Computed values

Formula & Case & Method & Remark & WF [eV] \\
\hline
MnCl3 & sheet & LDA & doubtful & 6.64 \\
LuLaTe6 & two-dimensional structure, in-plane strain: +1.5%, biaxial & r²SCAN & - & 5.25 \\
TaWTe4 & two-dimensional structure & r²SCAN & - & 4.99 \\
ZrSnSe4 & two-dimensional structure, constrained to the VSnSe4 lattice & GGA-PBE & - & 5.63 \\
MoReS4 & sheet & GGA-PBE & - & 4.47 \\
CrNbS4 & two-dimensional structure & GGA-PBE & - & 5.92 \\
VTe2 & two-dimensional structure, in-plane strain: +1%, biaxial & GGA-PBEsol & - & 4.64 \\
ZrSeTe & sheet, +1% uniaxial strain in its plane, at right angles to a shortest lattice vector & r²SCAN & - & 4.92 \\
BiNbSe4 & two-dimensional structure, uniaxially strained in-plane by +0.75%, normal to a shortest lattice vector & GGA-PBE & - & 5.75 \\
GeGa2Te4 & two-dimensional structure & GGA-PBEsol & - & 4.94 \\
HfSeTe & two-dimensional structure & optB88-vdW & - & 5.05 \\
W2HfMoS4Se4 & two-dimensional structure & GGA-PBE & doubtful & 5.62 \\
SnHgTeSe & two-dimensional structure, εyy = +1.5%, other strain components zero, y in-plane and ⊥ shortest lattice vector & LDA & doubtful & 5.01 \\
NiO & two-dimensional structure & GGA-PBE & - & 4.94 \\
TaWS4 & two-dimensional structure, +4.5% uniaxial strain along the shortest lattice vector & PW91 & - & 5.91 \\
FeSe & two-dimensional structure & GGA-PBE & doubtful & 4.38 \\